First-principles data

Crystal  System  Theory  Remark  Grafting energy per additional molecule between grafting densities of 2.29 and 4.58 nm⁻² (negative = favourable) [eV]
bare monoclinic HfO2(-111)  ordered monolayer of the thiol C11H25NS (R-SH → RS* + H*, R = 11-aminoundecyl, H* on a surface anion)  optB88-vdW on rev-vdW-DF2 geometries  not checked against measurements; a small difference, which magnifies errors; at one density or more, protons moved, so the layer isn't quite the equation's product  -2.3